DFT results

| formula | space group | system | theory | remark | result | measured |
|---|---|---|---|---|---|---|
| Ba6 Pd1 Se5 | C2/m | - | r2SCAN+rVV10 | - | isochoric specific heat at 298 K 0.222 J/(g K) | - |
| TiSn2O6 | P42/mnm | holes | r2SCAN with spin–orbit coupling | - | highest power factor over relaxation time (300 K) 5.1 ×10¹⁰ W/(m K² s); highest power factor over relaxation time (600 K) 13 ×10¹⁰ W/(m K² s); highest power factor over relaxation time (900 K) 21 ×10¹⁰ W/(m K² s) | - |
| O4 W1 Zr1 | I4_1/amd | at 300 K | r2SCAN+U | - | lattice thermal conductivity 14 W/(m K); isotopically pure lattice thermal conductivity 15 W/(m K); lattice thermal conductivity in 100 nm grains 10 W/(m K); lattice thermal diffusivity 5.0 mm²/s; isochoric heat capacity 2.92 MJ/(m³ K); heat capacity weighted anharmonic linewidth percent of frequency 2.4 | - |
| S1 Sc3 | Cmcm | - | r2SCAN meta-GGA | - | volume 20 Å³/atom | - |
| Ba1 Mg2 O3 | Immm | p-type conduction | r2SCAN with spin–orbit coupling | - | Seebeck coefficient at 600 K (doping 1e+18 per cm³) 680 μV/K; Seebeck coefficient at 600 K (doping 1e+19 per cm³) 483 μV/K; Seebeck coefficient at 600 K (doping 1e+20 per cm³) 298 μV/K; Seebeck coefficient at 600 K (doping 1e+21 per cm³) 178 μV/K | - |
| Hf2 Zn1 | I4/mmm | - | PBEsol with spin–orbit coupling | - | resistivity rise at 300 K 0.35 % per K; resistivity at 77 K 6.2 μΩ cm; resistivity of 8nm wire along best of three axes at 300 K 39 μΩ cm; current weighted mean free path at 300 K 4.1 nm; Drude lifetime at 300 K 8.5 fs; electronic thermal conductivity by Wiedemann Franz at 300 K 22 W/(m K) | - |
| WO3 | P63cm | - | r2SCAN meta-GGA | - | refractive indices for light polarised (across c) 2.197; refractive indices for light polarised (along c) 2.137 | WO3 (P21/c): refractive index = 2.5 (single crystal, 298 K, mean of principal indices, modified Chaulnes method) |
| O8 Pd3 Sr2 | R-3m | - | r2SCAN with spin–orbit coupling | The undoped crystal's own electrons and holes change the coefficient by 10 μV/K or more up to 10¹⁸ per cm³ at 600 K and up to 10¹⁹ at 900 K, and the second set's often at heavier doping and lower temperature too. Those values, of which some even have their sign reversed, hang on the gap, and on giving electrons and holes the same relaxation time. r2SCAN usually makes a gap too narrow. HSE06 gives these bands a gap of 2.35 eV | undoped conductivity over relaxation time (a, 600 K) 0.0039 ×10¹⁸ per Ω m s; undoped conductivity over relaxation time (a, 900 K) 0.082 ×10¹⁸ per Ω m s; undoped conductivity over relaxation time (c, 600 K) 0.0069 ×10¹⁸ per Ω m s; undoped conductivity over relaxation time (c, 900 K) 0.14 ×10¹⁸ per Ω m s | - |